DFT results

We ran r²SCAN+D3(BJ) on W2STe3 (Pm) and found that its density of states within about 0.4 eV of the Fermi level is 0.214 states/eV per atom.
We ran HSE06 hybrid DFT on Sb substituting for As in Ga4N2PAs (Amm2) (1 in 6) and found that its theoretical gap between filled and empty levels is 0.000 eV.
When a neutral Co-on-Nb antisite defect (CoNb) (next to 5 Al, 7 Co and 4 Nb) in NbCoAl (Amm2, orthorhombic) (relative to the pure elements, supercell of 36 atoms) is calculated with DFT (PBEsol), the formation energy is 0.9 eV.
We ran HSE06 hybrid DFT on the (001) surface of SrGa2Al (Pnma, orthorhombic) (5.7 Å thick layer) (remark: doubtful: it includes the strain energy of another functional's geometry) and found that its surface energy is 0.8 J/m2.
We ran r2SCAN meta-GGA on CsRbAu2O2 (Immm, orthorhombic) and found that its theoretical band gap is 1.7 eV.
When the (100) surface of BaCoO3 (Cmcm, orthorhombic) (8.5 Å thick layer) is calculated with r²SCAN+rVV10, the surface energy is 0.8 J/m2.
We ran WC on substitutional Zn on the Pd site (ZnPd) in Ti6PdAu (Pm-3, cubic) (1 in every 4 substituted) and found that its density of states within about 0.4 eV of the Fermi level is 1.220 states/eV per atom.
We ran HSE06 hybrid DFT on a (111) film of CoPt3 (~11 Å thick, outermost Co replaced by Fe) and found that its density of states within about 0.2 eV of the Fermi level is 0.486 states/eV per atom, its spin polarisation near the Fermi level is -4.76 % and its largest spin moment on one atom is 3.779 μB.